First-principles data

Mo((CH3)3CN)2(N(CH3)2)2 adsorbed on Mo(111) / rev-vdW-DF2 (remark: this method missed its lab check; some starts fell apart, so it may be short-lived) / adsorption energy (negative if bound) -4.77 eV / formation energy (against Mo(s), CH4(g), NH3(g) and H2(g)) 5.75 eV
atomic N adsorbed on fluorinated β-Ga2O3(010), with 2.9 terminal F and 8.7 bridging F per nm², surface concentration 0.73E14 cm-2 / HSE06-D3//r²SCAN+rVV10 (remark: not checked against measurements; the surface is metastable, as it has a lower form; a bond of the surface opens) / adsorption energy (negative if bound) -1.20 eV / adsorption energy (against half a free N2 molecule) 3.70 eV
iPrOH adsorbed on Si(100)-(2×1), with one Cl on each dimer atom, intact molecule, surface coverage 0.85 nm^-2 / HSE06-D3//r²SCAN+rVV10 (remark: not checked against measurements) / adsorption energy (negative if bound) -0.28 eV
HCOOH on α-cristobalite SiO₂(101) with 4.9 single silanols per nm², intact molecule, surface coverage 0.61 nm^-2 / ωB97M-V//r²SCAN+rVV10 (remark: the same calculation in r2SCAN+rVV10 missed its lab check) / adsorption energy (negative if bound) -0.79 eV
H₂ adsorbed on Rh(111) with a precoverage of 2.0 CH₂CHCH₂ nm⁻², 1.01 nm² surface supercell / rev-vdW-DF2 (remark: this method missed its lab check on clean surfaces; it may split as it lands) / adsorption energy (negative if bound) -0.39 eV / change in adsorption energy from the clean surface (positive if weaker) 0.08 eV
adsorbed SiH₄ on the Si termination of C49-TiSi₂(021) (indexed with a < c < b) / rev-vdW-DF2 (remark: this method missed its lab check) / adsorption energy (negative if bound) -0.22 eV
SiCl₄ on the bare ruthenium (101̄0) surface, intact molecule, surface coverage 1.09 nm^-2 / r²SCAN+rVV10 (remark: this method missed its lab check; at best metastable, as a reacted form is lower in r2SCAN+rVV10) / adsorption energy (negative if bound) -3.04 eV
Ta(NtBu)(NEt2)3 adsorbed on fluorinated monoclinic ZrO2(-111), with 18.0 F per nm², intact molecule, surface coverage 0.56 nm^-2 / RPBE-D3//r²SCAN+rVV10 (remark: not checked against measurements; the surface is metastable, as it has a lower form; a bond of the surface opens) / adsorption energy (negative if bound) -1.88 eV
Al(N(CH₃)₂)(C₂H₅)₂ adspecies on the Al-terminated (110) surface of Al₃Ti / r²SCAN+rVV10//rev-vdW-DF2 (remark: the same calculation in rev-vdW-DF2 missed its lab check; some starts fell apart, so it may be short-lived) / adsorption energy (negative if bound) -1.98 eV / formation energy (against Al(s), CH4(g), NH3(g) and H2(g)) 3.07 eV
H₂O on clean Ge(100)-p(2×2) with buckled dimers, intact molecule, surface coverage 0.78 nm^-2 / RPBE-D3//r²SCAN+rVV10 (remark: the same calculation in r2SCAN+rVV10 missed its lab check) / adsorption energy (negative if bound) -0.36 eV
SiH2Cl2 adsorbed on fluorinated bixbyite In2O3(111), with 3.4 bridging F per nm², coverage 0.56 per nm², intact / ωB97M-V//r²SCAN+rVV10 (remark: not checked against measurements; partly dissociated, with a bond stretched by over 18%; at best metastable, as a reacted form is lower in r2SCAN+rVV10; a bond of the surface opens) / adsorption energy (negative if bound) -1.47 eV
CH₃I adsorbed at the (011) face of PtSi with Si termination (axis convention b < a < c) / r²SCAN+rVV10//rev-vdW-DF2 (remark: the same calculation in rev-vdW-DF2 missed its lab check) / adsorption energy (negative if bound) -0.66 eV / formation energy (against CH4(g), HI(g) and H2(g)) 0.07 eV
iPrOH adsorbed on amorphous Al2O3 with 7.2 OH per nm², intact molecule, surface coverage 0.90 nm^-2 / RPBE-D3//r²SCAN+rVV10 (remark: not checked against measurements; one small patch, and a learned potential made the glass; the surface is metastable, as it has a lower form) / adsorption energy (negative if bound) -1.08 eV
atomic F adsorbed on Ir(211) precovered with 7.3 CO per nm², 1.09 nm² cell / optB88-vdW//rev-vdW-DF2 (remark: the same calculation in rev-vdW-DF2 missed its lab check on clean surfaces; the layer rearranges into a lower form than its reference) / adsorption energy (negative if bound) -3.82 eV / change in adsorption energy from the clean surface (positive if weaker) 0.40 eV
AlH3(N(CH3)3) adsorbed on Al-terminated θ-CuAl2(001) precovered with 1.1 dmap per nm², 1.83 nm² cell, dmap: 1-dimethylamino-2-propoxide / r²SCAN+rVV10//rev-vdW-DF2 (remark: the same calculation in rev-vdW-DF2 missed its lab check on clean surfaces; the surface itself rearranges) / adsorption energy (negative if bound) -1.78 eV
HNMe2 adsorbed on hydroxylated monoclinic HfO2(-111), with 2.3 terminal OH and 2.3 bridging OH per nm², coverage 0.76 per nm², intact / r²SCAN+rVV10 (remark: not checked against measurements) / adsorption energy (negative if bound) -1.53 eV
trisilylamine adsorbed on bare NiSi(010), in the setting Pnma, whose b is the shortest axis, coverage 0.89 per nm², intact / rev-vdW-DF2 (remark: not checked against measurements; may include a relaxation of the slab itself; partly dissociated, with a bond stretched by over 18%; the thin slab distorts; the surface is metastable, as it has a lower form; at best metastable, as a reacted form is lower in r2SCAN+rVV10) / adsorption energy (negative if bound) -1.70 eV
CHF₃ adsorbate on dimerized Si₀.₅Ge₀.₅(100), 2×1 reconstruction, every dimer atom carrying exactly one H, intact molecule, surface coverage 0.82 nm^-2 / r²SCAN+rVV10 (remark: not checked against measurements; one random arrangement of the alloy) / adsorption energy (negative if bound) -0.22 eV
octafluorocyclobutane adsorbed on β-Si3N4(0001) with 6.0 F and 6.0 NH per nm², intact molecule, surface coverage 0.67 nm^-2 / rev-vdW-DF2//r²SCAN+rVV10 (remark: not checked against measurements) / adsorption energy (negative if bound) -0.35 eV
H₂O₂ on an isolated h-BN monolayer (no support), intact molecule, surface coverage 0.74 nm^-2 / RPBE-D3//r²SCAN+rVV10 (remark: not checked against measurements) / adsorption energy (negative if bound) -0.19 eV
(CH3)3SiN(CH3)2 adsorbed on bare Co(0001), intact molecule, surface coverage 1.19 nm^-2 / r²SCAN+rVV10 (remark: this method missed its lab check) / adsorption energy (negative if bound) -1.08 eV
NH on a free-standing MoS₂ monolayer, intact molecule, surface coverage 0.72 nm^-2 / RPBE-D3//r²SCAN+rVV10 (remark: not checked against measurements) / adsorption energy (negative if bound) -1.83 eV
TaCl₅ on the bare copper (111) surface, intact molecule, surface coverage 1.14 nm^-2 / rev-vdW-DF2 (remark: the same calculation in r2SCAN+rVV10 missed its lab check) / adsorption energy (negative if bound) -1.10 eV
MeOH adsorbed on a free sheet of graphene, coverage 0.77 per nm², intact / RPBE-D3//r²SCAN+rVV10 / adsorption energy (negative if bound) -0.23 eV